Calculated properties

rev-vdW-DF2 predicts that *MoCl4 + *H → *MoCl3 + *HCl on MoSi2(10-11) (hexagonal, Si-terminated) (remark: this method puts whole depositions too far uphill; the surface itself rearranges) has a surface reaction energy ΔE, each adsorbate in its own cell of 0.46 eV.
ωB97M-V/C-PCM//B3LYP-D4 gives Si–Cl bond cleavage in SiH3-Cl by OH⁻ in aqueous solution (direct mechanism with no adduct intermediate, 3 additional explicit waters, etchant concentration 1 mol/L) (remark: this method missed its lab check; the change with temperature is unreliable; rough, as its top isn't a saddle) a log10 of the reaction rate per bond in 1/s from the Eyring equation at 80 °C with 1 M etchant of 6.1.
HSE06 gives a B substitutional on C adjacent to an interstitial O atom in 4H-silicon carbide (charge-state-specific ground-state geometry) (remark: not checked against measurements) a minimum principal component of the elastic dipole tensor, charge state +1, Fermi level at the valence band maximum (positive for expansion) of 5.9 eV, a median eigenvalue of Pij for q = +1 and EF = Ev (positive = lattice expansion) of 18.2 eV and a highest elastic dipole principal value for the defect with charge +1, Fermi level at the top of the valence band (expansion positive) of 29.0 eV.
r²SCAN gives H interstitial in amorphous In-Ga-O (In:Ga = 1:1) (remark: a learned potential made the glass; not checked against measurements; the RPA puts such levels lower in energy) a SD over samples of ε(+1/-1) (most stable site for each charge, hydride only at q = -1) of 0.07 eV.
ωB97M-V//ωB97X-D3(BJ) gives the electron-induced dipolar dissociation of gaseous TiF(OH)3 into F⁻ and Ti(OH)3⁺ (remark: not checked against measurements) a thermochemical threshold at 0 K of 9.78 eV.
optB88-vdW//rev-vdW-DF2 predicts that the H-transfer step from adsorbed CH3C(C)C(CH2)CH3 to the Ru(0001) surface, CH3C(C)C(CH2)CH3* → CH3C(C)C(CH)CH3* + H* (remark: not checked against measurements) has a surface reaction energy ΔE, each adsorbate in its own cell of -0.47 eV.
r2SCAN+rVV10 predicts that the reaction SiH4(g) → SiH3* + H* (dissociative adsorption) at the two atoms of one dimer (bare Si and bare Si) on clean Si0.5Ge0.5(001)-(2×1) with ain-plane = a_Si (ε = −2.0%) (cell cross-section 2.36 nm² parallel to the surface) (remark: one random arrangement of the alloy) has a TS distance between the two Si atoms that become bonded of 2.76 angstrom, a d(H–Si) at the TS (bond formed) of 1.60 angstrom, a TS bond length of the Si–H bond that is cleaved of 1.73 angstrom and a lower bound on ν_imag at the transition state of 189 1/cm.
RPBE//rev-vdW-DF2 gives the reaction HI* + O* → OH* + I* on Al-terminated θ-CuAl2(001) an activation energy Ea (reference: reactants adsorbed separately) of 0.12 eV.
rev-vdW-DF2 predicts that cyclo[C(CH3)(SiCl)CHCHCHCH] on Si-terminated PtSi(011) (axes b < a < c) (remark: the surface itself rearranges) has a q_Bader(ads) of -0.79 e, a work function change upon adsorption at one adsorbate per 1.58 nm² of -0.41 eV and a top harmonic vibrational frequency of the adsorbed species of 3095 1/cm.
ωB97M-V/C-PCM//B3LYP-D4 gives the aqueous SiH(SiH3)2-H + HF2⁻ reaction (Si-H cleavage, Si cluster model) (1 further explicit water, etchant at 1 mol/L, associative path) (remark: this method missed its lab check; with so few waters the separated reactants lie too high, so the etchant seems too reactive) a ΔG(separated reactants → reactant complex) at 25 °C of 37.7 kJ mol⁻¹, a G_rel of the 1st TS (forming Si–F bond, 25 °C, zero at separated reactants) of 64.7 kJ mol⁻¹, a relative Gibbs energy of the intermediate adduct (25 °C, separated reactants taken as zero) of 58.9 kJ mol⁻¹, a Gibbs energy of the second transition state relative to the separated reactants (Si-F forms, Si-H breaks and H transfer, 25 °C) of 87.1 kJ/mol and a G_rel of the product complex (25 °C, reference: infinitely separated reactants) of -48.5 kJ mol⁻¹.
optB88-vdW//r2SCAN+rVV10 gives the reaction N-H* + HfCp(NMe2)3 → N-Hf(NMe2)3* + CpH (HfCp(NMe2)3 = (cyclopentadienyl)tris(dimethylamido)hafnium) on AlN(0001), with NH2 on three in four of the top Al atoms and NH3 on the rest (1.00 nm² cell) (remark: not checked against measurements; other bonds change too; the gaseous product is hardly bound there; the polar slab has an unscreened field) a reaction energy with the products still adsorbed, referenced to the separated reactants of 0.49 eV.
HSE06 predicts that interstitial Ni in monoclinic HfO2 in P21/c (charge +1, spin 1/2, about Ci symmetry, nucleus: Ni with 4 O at 1.98 to 1.99 Å and 2 Hf at 2.47 to 2.48 Å, part of the defect and with the most spin) (remark: not checked against measurements) has a ⁶¹Ni quadrupole coupling constant of -16.6 MHz and a η of 0.65.